Simulation summary

| Crystal | Space group | System | Method | Remark | Result |
|---|---|---|---|---|---|
| C | Fd-3m | W on C's site at the Lomer edge dislocation, Burgers vector 1/2⟨110⟩, line along ⟨110⟩, glide plane (001), core structure: 5/7 ring, one defect per 10.1 Å of line | HSE06 on r2SCAN geometries | the same calculation in r2SCAN missed its lab check in Si; the crystal between the cell's cores is strongly sheared | segregation energy to the dislocation with EF at VBM + 0.03 eV, sign chosen so that positive means attraction 7.69 eV; segregation energy to the dislocation with EF at VBM + 4.49 eV, sign chosen so that positive means attraction 10.20 eV |
| 3C polytype of SiC (F-43m) in which oxygen substitutes for 1.56% of the silicon atoms (7.6×10²⁰ dopants per cm³) | - | periodic array of neutral dopants, at the undoped r2SCAN lattice, site symmetry mm2, no spin-orbit coupling | DFT-r2SCAN | not checked against measurements | atom-projected weight of O at the conduction band edge EC 1.0 %; conduction-band-edge spin splitting ΔEc (minority − majority) -0.010 eV |
| rutile GeO2 | P42/mnm | N on O's site next to N on O's site, in its lowest form at each charge | DFT-r2SCAN | the supercell may bias an open shell's anisotropy; not checked against measurements | sensitivity of the defect formation energy to biaxial tensile strain in the (001) plane, charge state -1, electron chemical potential at the VBM -89 meV/%; minimum ∂E_form/∂ε over orientations, uniaxial tension along [100] with lateral relaxation, charge state -1, Fermi level at Ev -29 meV/%; upper limit over orientations of the formation energy vs. tensile strain slope, uniaxial stress along [100], charge -1, Fermi energy at the valence band edge -19 meV/% |
| hexagonal GaN | - | niobium-on-gallium substitution (NbGa), charge +1, spin 1/2, about C1 symmetry, nucleus: Nb with 4 N at 1.98 to 2.05 Å, part of the defect and with the most spin | r2SCAN on HSE06 geometries | - | Voronoi spin population of the atom 0.732 electrons |
| β-Ga₂O₃ | C2/m, no. 12 | calcium-on-gallium substitution adjacent to an iron-on-gallium substitution (CaGa–FeGa), charge -1, spin 5/2, on the Ga site with 6 O at a mean 2.00 Å and the Ga site with 6 O at a mean 2.00 Å, about C1 symmetry, nucleus: O with 2 Ga at 1.82 to 1.92 Å and 1 Fe at 1.98 Å, 1.98 Å from the atom with the most spin | r2SCAN on HSE06 geometries | in a test radical the isotropic part was over 25% off the all-electron value | ¹⁷O isotropic hyperfine coupling constant -15.5 MHz; anisotropic ¹⁷O hyperfine coupling constant b (A∥ = a + 2b) -2.61 MHz |
| amorphous In-Ga oxide (In:Ga = 2:1) | - | In atom (bonded to 5 O at 2.06 to 2.24 Å) (the lower in coupling of 2 such), defect-free, quenched sample 4 | LAK on r2SCAN geometries | such values missed their lab check, which had only other elements; a learned potential made the glass | C_Q(¹¹⁵In) -195 MHz |
| β-Si₃N₄(0001) with NH₂ at 6.0 × 10¹⁴ cm⁻² and NH at 6.0 × 10¹⁴ cm⁻² | - | reaction N-H* + InEt3 → N-InEt2* + C2H6 (first ligand exchange), 1.50 nm² cell | HSE06-D3(BJ)//r2SCAN+rVV10 | not checked against measurements | energy change on reactant adsorption (adsorbed minus separated) -1.32 eV; energy of the separated products relative to the separated reactants -1.05 eV; reaction energy ΔE at the best site sampled, with reactants and products at infinite separation -1.49 eV; pre-desorption reaction energy E_rxn (vs. separated reactants) -1.35 eV; gaseous product desorption energy 0.30 eV |
| indium gallium oxide (amorphous, 1 In per 5 Ga) | - | Ga atom (with a share of the trapped electrons; neighbours O at 1.93, 1.96 and 2.00 Å; nearest metal Ga at 2.62 Å; 1.3 Å from the defect) at an O vacancy (charge 0; the missing O was bonded to 1 In and 2 Ga; nearest metals Ga at 1.3 Å, Ga at 1.4 Å, In at 2.6 Å, Ga at 3.3 Å and In at 3.7 Å) | HSE06 on r2SCAN geometries | such values missed their lab check; a learned potential made the glass | ⁷¹Ga quadrupole coupling constant (C_Q) -21.7 MHz; quadrupolar asymmetry parameter ηQ 0.44 |
| amorphous SiO2 with 1.4 free OH per nm² | - | reaction Si(hfac)4* + 4 H* (on O) → Si vacancy holding 4 H + Si(hfac)4(g) at a top Si atom (originally bonded to 4 O), 1.45 nm² cell | HSE06-D3(BJ)//r2SCAN+rVV10 | not checked against measurements; a state may be metastable; another Si also takes a fifth neighbour, which the equation doesn't show; crowded by its periodic images; one patch of a glass that a learned potential made; the site is in a strained three-membered ring; the surface is metastable, as it has a lower form | desorption energy of the volatile etch product 1.39 eV |
| clean (100) surface of germanium with p(2×2) ordering of buckled dimers | - | surface Ge atom (bonded to 3 Ge, and to O of the adsorbate; 0.5 Å below the adsorbate-free surface's top heavy atom) beside the adsorbed product of the step MoO2Cl* → MoO2* + Cl* (earlier: MoO2Cl2 dissociates at its bond to Cl), coverage 0.78 per nm² | r2SCAN+rVV10 | the product may have lower forms | min. Ge-Ge bond distance 2.45 Å; max. Ge-Ge bond distance 2.52 Å; interatomic distance of the Ge-O bond (substrate to adsorbate) 1.87 Å |
| ordered Hf₀.₅Zr₀.₅O₂ | Pc, no. 7 | gallium-on-hafnium substitution adjacent to a tungsten-on-hafnium substitution (GaHf–WHf), polar orthorhombic phase, Hf and Zr in alternate (001) planes, charge 0, spin 1/2, about C1 symmetry, nucleus: W with 7 O at 1.89 to 2.28 Å, part of the defect and with the most spin | DD-PBE0 on HSE06 geometries | transition-metal guests' couplings missed their lab check; the orbital term is left out, and may be large; the isotropic part lacks core polarization | axial hyperfine parameter b for ¹⁸³W (with A∥ = a + 2b) -35.6 MHz |
| organosilicate glass (SiCOH) with one methyl group to each Si (modelled as Si22C22O33H66) | - | reaction Si-O + CH3OH → Si-OCH3 + H-O of one molecule with one Si-O bond, at one 1.63 Å bond picked as typical, with the attacked Si bonded to 3 O and 1 C, and the leaving O to 2 Si at an angle of 148° to the bond | PBE0-D3(BJ) on r2SCAN+rVV10 geometries | the glass is a bond-switching model | calculated zone-centre energy gap of the cell prior to the molecule's arrival 7.66 eV; calculated Eg(Γ) of the cell in the reactant complex 7.35 eV; calculated E_LUMO − E_HOMO at Γ for the TS cell 7.39 eV; calculated Γ–Γ gap of the periodic cell in the product configuration 7.72 eV |
| As_Se in free-standing monolayer GaSe | - | - | dielectric-dependent range-separated hybrid r2SCAN | such values missed their lab check | E(+1/0) - E_VBM 0.43 eV; E_CBM - E(+1/0) 3.30 eV; ε(+1/0) vs. vacuum -6.36 eV; E(0/−1) - E_VBM 1.59 eV; E_CBM - E(0/−1) 2.14 eV; ε(0/-1) vs. vacuum -5.20 eV |
| tellurium-doped 2H-WS₂ (P63/mmc) at a doping level of 3.7×10²⁰ atoms/cm³ (1% S-site substitution) | - | bulk layered crystal, periodic array of neutral dopants, at the undoped r2SCAN+rVV10 lattice, no spin-orbit coupling | TASK on r2SCAN+rVV10 geometries | not checked against measurements | doping-induced valence band edge shift (aligned at the host cores) 0.003 eV; VBM spectral weight 100 %; percentage contribution of tellurium to the valence band maximum (VBM) 0.3 %; shift of the conduction band minimum on doping, referenced to the host atomic cores -0.016 eV; Bloch spectral weight of the CB edge 98 %; atom-projected weight of Te at the conduction band edge EC 0.8 % |
| the aqueous cleavage of the Si-O bond of SiF3-OSi(OH)3 (a cluster model of SiO2) by water | - | 6 further explicit waters, in pure water, associative path | r2SCAN-D4/SMD//B3LYP-D4 | this method missed its lab check; the change with temperature is unreliable | log10 k (Eyring, per bond, k in s⁻¹, 80 °C, pure water) 8.3; log10 k (Eyring, per bond, k in s⁻¹, 160 °C, pure water) 8.5 |
| thermal ALD of NiAl on its own Al-terminated (100) surface, Ni(iPr-amd)2 then Al(CH₃)₃ then H₂ | - | doses: 10 Pa for 2 s then 100 Pa for 10 s then 100 Pa for 10 s, with 5 s purges, iPr-amd: N,N'-diisopropylacetamidinate | a mean-field microkinetic model on r2SCAN+rVV10//rev-vdW-DF2 (worse than guessing on published processes) | this model missed its lab check; the model has no sink for the precursor's carbon, so any that stays limits growth; no growth of NiAl, with solid C favoured; that may be false, as this functional puts deposition too far uphill; not yet steady | net areal density of Al atoms added per cycle at 200 °C 0.012 atoms/nm²; net areal density of Ni atoms added per cycle at 200 °C 0.00 atoms/nm² |
| ZB InP | - | silicon-on-indium substitution adjacent to interstitial hydrogen (Si_In–Hᵢ), charge +1, spin 1/2, about C3v symmetry, nucleus: P with 4 In at 2.55 to 2.56 Å, 8.67 Å from the atom with the most spin, mean of 3 alike | DFT-HSE06 | this charge is never the stable one; the isotropic part lacks core polarization | isotropic component of the phosphorus-31 hyperfine tensor 27.1 MHz; anisotropic part of the ³¹P hyperfine tensor, (A∥ − a_iso)/2 4.56 MHz |
| the reaction Co(PF3)3* → Co(PF3)2* + PF3* on Co/Si-terminated CoSi2(110) | - | - | r2SCAN+rVV10//rev-vdW-DF2 | this method puts whole depositions too far uphill | reaction energy relative to isolated adsorbed species, without coadsorbate interactions -0.16 eV |
| a-InGaZnO (In:Ga:Zn = 1:4:1) | - | Ga atom (bonded to 4 O; 2.85 Å from the defect) at interstitial H (charge +1; as a hydroxyl; nearest metals Ga at 2.4 Å, In at 2.8 Å, Ga at 2.8 Å, Ga at 3.0 Å and In at 3.1 Å) | HSE06 on r2SCAN geometries | such values missed their lab check; a learned potential made the glass; the sign means little, as η is near 1 | ⁷¹Ga quadrupole coupling constant (C_Q) 9.5 MHz |
| zincite (ZnO) | - | silver-on-zinc substitution adjacent to a fluorine-on-oxygen substitution (AgZn–FO), charge +1, spin 1/2, about Cs symmetry, nucleus: Zn with 4 O at 1.95 to 1.99 Å, 3.06 Å from the atom with the most spin, mean of 2 alike | r2SCAN on HSE06 geometries | - | ⁶⁷Zn electric quadrupole coupling e²qQ/h -8.14 MHz; Voronoi spin population of the atom 0.008 electrons |
| reactant-side complex of the gas-phase abstraction Sn(N(CH₃)₂)4 + OH = Sn(CH₃NCH₂)(N(CH₃)₂)3 + H₂O | - | doublet | ωB97X-D3(BJ) | - | C–H distance (bond broken in the reaction) 1.10 Å; MBO(C–H) for the bond broken during the reaction 0.95; separation of the oxygen and hydrogen atoms between which the reaction forms a bond 2.43 Å; MBO(O–H) for the bond formed during the reaction 0.00 |
| O dangling bond (backed by three Hf) with Cl in place of the O near the interface of amorphous HfO2 on monolayer MoS2 | - | 2.0 Å into the amorphous HfO2 from interface 1 | HSE06+D3(BJ) | one site in one model; not checked against measurements | passivation reaction energy (negative if exothermic) exchanging atoms with Cl2 molecules and O2 molecules (Fermi level at mid-gap of monolayer MoS2) -0.73 eV |
| zinc-blende GaAs | F-43m | O on As's site next to Zn on Ga's site, charge 0, C3v symmetry, local vibrational mode: the 2nd highest of 2 | HSE06 at r2SCAN's lattice | may lie within the host's longitudinal optical band | harmonic frequency calculated in the 64-atom host supercell with one k-point 293 cm⁻¹ |
| hexagonal La2O3 | P-3m1 | Zn on La's site, charge +1, spin 1, about Cs symmetry, nucleus: O with 5 La at 2.70 to 2.78 Å and 4 O at 2.95 to 3.11 Å, with the most spin, mean of 2 alike | PBEsol on HSE06 geometries | a lower, rearranged state exists | ¹⁷O isotropic hyperfine coupling constant -9.85 MHz; anisotropic ¹⁷O hyperfine coupling constant b (A∥ = a + 2b) -40.0 MHz; ¹⁷O quadrupole coupling constant -9.49 MHz; Voronoi spin population of the atom 0.580 electrons |